DFT results

Q: What does revTPSS give for Al2CuInO5 (P3m1)?
A: The net magnetic moment μ is 0.02 μ_B/atom.

Q: What does GGA-PBEsol give for SrMnTeO6 (P312)?
A: The net magnetic moment μ is 0.33 μ_B/atom.

Task: estimate the rev-vdW-DF2 result for V3Se2Te4 (P3m1) (spins ferromagnetic).
Answer: net magnetic moment μ 0.28 μ_B/atom

Q: What does GGA-PBEsol give for GdTaS4 (C2/c)?
A: The net magnetic moment μ is 1.17 μ_B/atom.

Task: estimate the MS-B86bl result for La2Ni3MnGe4 (P-4m2).
Answer: net magnetic moment μ 0.35 μ_B/atom

Q: What does GGA-PBEsol give for Pt2PdFe3 (P3m1)?
A: The net magnetic moment μ is 1.57 μ_B/atom.

Task: estimate the GGA-PBEsol result for Co2IrNi (P4/mmm).
Answer: net magnetic moment μ 1.05 μ_B/atom

Task: estimate the r2SCAN-L result for SrCoGaO6 (P-31c).
Answer: net magnetic moment μ 0.44 μ_B/atom

Task: estimate the HSE06 hybrid DFT result for Ti5Cu6Al (Immm) (-0.8% biaxial strain in the (010) plane).
Answer: net magnetic moment μ 0.43 μ_B/atom

Q: What does GGA-PBEsol give for GdOH (R-3m) (on the lattice of AcOH)?
A: The net magnetic moment μ is 2.33 μ_B/atom.

Q: What does GGA-PBEsol give for Zr2CrMnCo2 (Cmcm) (+1.5% biaxial strain in the (100) plane) (remark: doubtful)?
A: The net magnetic moment μ is 0.14 μ_B/atom.

Q: What does rev-vdW-DF2 give for Mo3VS8 (P-6m2) (-1.5% biaxial strain in the (0001) plane)?
A: The net magnetic moment μ is 0.05 μ_B/atom.

Task: estimate the r2SCAN meta-GGA result for RbFeF6 (R-3) (on the lattice of KFeF6).
Answer: net magnetic moment μ 0.38 μ_B/atom

Q: What does PBEsol+SOC give for Cu2NiO2 (C2/c) (spins parallel)?
A: The net magnetic moment μ is 0.40 μ_B/atom.

Q: What does GGA-PBEsol give for PbMnZnF6 (P312)?
A: The net magnetic moment μ is 0.56 μ_B/atom.

Task: estimate the OFR2 result for FeIr3 (Pm-3m) (+1.5% uniaxial strain along [110]).
Answer: net magnetic moment μ 0.00 μ_B/atom